[ωB97M-V//PBE0-D3(BJ)] gas-phase reaction Al(CH3)2Cl → Al(CH2)Cl + CH4 (remark: this method missed its lab check on main-group barriers): ΔH‡(298 K), single step = 342.5 kJ/mol
[r2SCAN+rVV10//ωB97M-V] the gas-phase reaction Co(tmeda)Cl2 → Co(CH3N(CH2)CH2CH2N(CH3)CH3)Cl + HCl, tmeda: tetramethylethylenediamine (remark: the same calculation in ωB97M-V missed its lab check on main-group barriers; the saddle lies below the separated products; a bond opens before this saddle, over an unknown barrier): ΔH‡(298 K), single step = 211.6 kJ/mol
[PBE0-D3(BJ)//ωB97X-D3(BJ)] the gas-phase protolysis Rh(Me-amd)(CO)2 + HCl → RhCl(CO)2 + HMe-amd, HMe-amd: N,N'-dimethylacetamidine, Me-amd: N,N'-dimethylacetamidinate (remark: the same calculation in ωB97M-V missed its lab check on activation energies; the saddle lies below the separated products): activation enthalpy ΔH‡ at 298 K for the singlet pathway from isolated reactants = -28.7 kJ/mol
[r2SCAN-D4//ωB97X-D3(BJ)] gas-phase abstraction Pt(MeCp)(CH3)3 + NH2 → Pt(cyclo[C(CH2)CHCHCHCH])(CH3)3 + NH3 (remark: the same calculation in ωB97M-V missed its lab check on activation energies): activation enthalpy ΔH‡ at 298 K for the doublet pathway from isolated reactants = 0.7 kJ/mol
[r2SCAN-D4//ωB97X-D3(BJ)] gas-phase abstraction from SiHCl₃ by atomic hydrogen to form SiCl₃ and H₂ (remark: the same calculation in ωB97M-V missed its lab check on activation energies): activation enthalpy ΔH‡ at 298 K for the doublet pathway from isolated reactants = -12.3 kJ/mol
[CCSD(T)//ωB97X-D3(BJ)] the gas-phase protolysis AlH(CH3)2 + CH3OH → AlH(CH3O)(CH3) + CH4 (remark: the same calculation in ωB97M-V missed its lab check on activation energies): activation enthalpy ΔH‡ at 298 K for the singlet pathway from isolated reactants = -19.5 kJ/mol
[PBE0-D3(BJ)] gas-phase reaction SiH(NMe2)3 → SiH2(NMe2)2 + MeN=CH2 (remark: not checked against measurements): one-step activation enthalpy at 298 K = 303.7 kJ/mol, ΔS^‡ for one step at 298 K, 1 bar = -3 J/(mol K)
[rev-vdW-DF2//PBE0-D3(BJ)] gas-phase reaction Al(Me-amd)Cl2 → Al(CH3)Cl2 + CH3NCNCH3, Me-amd: N,N'-dimethylacetamidinate (remark: the same calculation in ωB97M-V missed its lab check on main-group barriers; the saddle lies below the separated products; a bond opens before this saddle, over an unknown barrier): ΔH‡(298 K), single step = 227.6 kJ/mol
[PW6B95-D3(BJ)//ωB97X-D3(BJ)] formation of SiHCl₂SiCl₃ from SiHCl₃ and SiCl₂ via gas-phase insertion (remark: the same calculation in ωB97M-V missed its lab check on activation energies): activation enthalpy ΔH‡ at 298 K for the singlet pathway from isolated reactants = 38.8 kJ/mol
[CCSD(T)//PBE0-D3(BJ)] gas-phase reaction Hf(NMe2)3(OEt) → HfH(NMe2)3 + MeCHO (remark: not checked against measurements; the saddle lies below the separated products; a lower saddle may have been missed): one-step activation enthalpy at 298 K = 213.5 kJ/mol
[ωB97M-V//PBE0-D3(BJ)] gas-phase reaction Hf(NHEt)(NMe2)3 → HfH(NMe2)3 + HN=CHMe (remark: not checked against measurements; the saddle lies below the separated products): one-step activation enthalpy at 298 K = 153.4 kJ/mol, single-step Gibbs free energy barrier at 298 K and 1 bar = 161 kJ/mol, single-step Gibbs free energy barrier at 500 K and 1 bar = 164 kJ/mol, single-step Gibbs free energy barrier at 700 K and 1 bar = 166 kJ/mol
[r2SCAN-D4//PBE0-D3(BJ)] the gas-phase reaction SiMe3(NEt2) + NH3 → SiMe3(NH2) + HNEt2 (remark: not checked against measurements; the barrier from the reactants' complex may be much higher): Δ‡H (one step, 298 K, from separated reactants) = 128.6 kJ/mol
[ωB97M-V//ωB97X-D3(BJ)] gas-phase reaction NH3 + Si(CH3)(OSiH3)3 → CH4 + Si(NH2)(OSiH3)3, second reactant: a molecular model of a methyl; surface modeled: a low-k organosilicate (remark: not checked against measurements): activation enthalpy ΔH‡ at 298 K for the singlet pathway from isolated reactants = 203.7 kJ/mol
[CCSD(T)//PBE0-D3(BJ)] the gas-phase reaction TiCl4 + HF → TiFCl3 + HCl (remark: not checked against measurements; the barrier from the reactants' complex may be much higher): Δ‡H (one step, 298 K, from separated reactants) = 39.3 kJ/mol
[PBE0-D3(BJ)//ωB97X-D3(BJ)] gas-phase reaction H2O + cyclo[CH2SiH2CH2SiH2] → CH3SiH2CH2SiH2OH, second reactant: a molecular model of a carbosilane ring of two Si; surface modeled: a low-k organosilicate (remark: not checked against measurements): activation enthalpy ΔH‡ at 298 K for the singlet pathway from isolated reactants = 120.0 kJ/mol
[CCSD(T)//ωB97X-D3(BJ)] reaction Ga(CH₃)₃(g) + SiH₂Cl₂(g) → Ga(SiHCl₂)(CH₃)₂(g) + CH₄(g) (remark: not checked against measurements; its basis overbinds saddles with such heavy atoms, so the barrier is probably too low): activation enthalpy ΔH‡ at 298 K for the singlet pathway from isolated reactants = 138.2 kJ/mol
[ωB97M(2)//PBE0-D3(BJ)] gas-phase reaction PEt3 → PHEt2 + C2H4 (remark: not checked against measurements): one-step activation enthalpy at 298 K = 310.1 kJ/mol
[r2SCAN-D4//PBE0-D3(BJ)] the gas-phase reaction CdMe2 + HF → CdMeF + CH4 (remark: not checked against measurements; the barrier from the reactants' complex may be much higher): Δ‡H (one step, 298 K, from separated reactants) = 16.7 kJ/mol
[optB88-vdW//PBE0-D3(BJ)] the gas-phase reaction SiI3OCH(CH2N(CH3)2)(CH3) → CH3N(CH3)CH2CHCH2 + SiI3OH (remark: the same calculation in ωB97M-V missed its lab check on main-group barriers): ΔH‡(298 K), single step = 185.3 kJ/mol
[ωB97M-V//PBE0-D3(BJ)] the gas-phase reaction TiCl3(NHEt) → TiCl3(NH2) + C2H4 (remark: not checked against measurements): one-step activation enthalpy at 298 K = 299.3 kJ/mol, single-step Gibbs free energy barrier at 298 K and 1 bar = 298 kJ/mol, single-step Gibbs free energy barrier at 500 K and 1 bar = 297 kJ/mol, single-step Gibbs free energy barrier at 700 K and 1 bar = 295 kJ/mol
[ωB97M-V//PBE0-D3(BJ)] the gas-phase reaction Sn(tBu)(NMe2)3 + H2O → Sn(NMe2)3(OH) + isobutane (remark: not checked against measurements; the barrier from the reactants' complex may be much higher): Δ‡H (one step, 298 K, from separated reactants) = 152.0 kJ/mol, one-step free-energy barrier at T = 298 K and p = 1 bar, measured from the isolated reactants = 200 kJ/mol, one-step free-energy barrier at T = 500 K and p = 1 bar, measured from the isolated reactants = 232 kJ/mol, one-step free-energy barrier at T = 700 K and p = 1 bar, measured from the isolated reactants = 263 kJ/mol
[CCSD(T)//ωB97X-D3(BJ)] oxidative addition reaction Ni(CO)₃ + CH₃OH → NiH(CH₃O)(CO)₃ in the gas phase (remark: the same calculation in ωB97M-V missed its lab check on activation energies; a large T1 diagnostic; a far lower saddle may exist; its basis overbinds saddles with such heavy atoms, so the barrier is probably too low): activation enthalpy ΔH‡ at 298 K for the singlet pathway from isolated reactants = 145.2 kJ/mol
[PBE0-D3(BJ)//ωB97X-D3(BJ)] reaction Ti(CH₃)Cl₃(g) + SiH₄(g) → Ti(SiH₃)(CH₃)Cl₂(g) + HCl(g) (remark: not checked against measurements; the saddle lies below the separated products): activation enthalpy ΔH‡ at 298 K for the singlet pathway from isolated reactants = 170.3 kJ/mol
[ωB97M(2)//ωB97M-V] gas-phase reaction Pd(hfac)2 + H2 → PdH(hfac) + Hhfac, hfac: hexafluoroacetylacetonato (remark: not checked against measurements; the saddle lies below the separated products; oxidative addition wasn't searched): Δ‡H (one step, 298 K, from separated reactants) = 101.0 kJ/mol
[CCSD(T)//PBE0-D3(BJ)] gas-phase reaction Al(CH3CH(CH2)CH3)2(CH3) → Al(CH3CH(CH2)CH3)(CH3)2 + CH3CHCH2 (remark: the same calculation in ωB97M-V missed its lab check on main-group barriers): ΔH‡(298 K), single step = 152.3 kJ/mol
[r2SCAN-D4//ωB97X-D3(BJ)] oxidative addition reaction Ir(CH₂CHCH₂)(CO)₂ + HCl → IrH(CH₂CHCH₂)Cl(CO)₂ in the gas phase (remark: the same calculation in ωB97M-V missed its lab check on activation energies): activation enthalpy ΔH‡ at 298 K for the singlet pathway from isolated reactants = 18.2 kJ/mol
[ωB97M-V//ωB97X-D3(BJ)] the gas-phase silylation TaCl5 + SiH2Cl2 → Ta(SiHCl2)Cl4 + HCl (remark: not checked against measurements): activation enthalpy ΔH‡ at 298 K for the singlet pathway from isolated reactants = 152.4 kJ/mol
[ωB97M(2)//PBE0-D3(BJ)] gas-phase reaction Si(NEt2)4 → SiH(NEt2)3 + EtN=CHMe (remark: not checked against measurements): one-step activation enthalpy at 298 K = 327.8 kJ/mol
[ωB97M(2)//PBE0-D3(BJ)] gas-phase reaction TaF4(NEt2) → TaHF4 + EtN=CHMe (remark: not checked against measurements; the saddle lies below the separated products): one-step activation enthalpy at 298 K = 169.8 kJ/mol
[CCSD(T)//PBE0-D3(BJ)] gas-phase reaction ZnMe(NHEt) → ZnHMe + HN=CHMe (remark: not checked against measurements): one-step activation enthalpy at 298 K = 165.9 kJ/mol
[PW6B95-D3(BJ)//ωB97X-D3(BJ)] reaction of In(CH₃)₃ with HCOOH to form In(HCOO)(CH₃)₂ and CH₄ in the gas phase (remark: the same calculation in ωB97M-V missed its lab check on activation energies): activation enthalpy ΔH‡ at 298 K for the singlet pathway from isolated reactants = -23.4 kJ/mol
[rev-vdW-DF2//PBE0-D3(BJ)] gas-phase reaction Si2Cl6 → SiCl4 + SiCl2 (remark: the same calculation in ωB97M-V missed its lab check on main-group barriers): ΔH‡(298 K), single step = 169.7 kJ/mol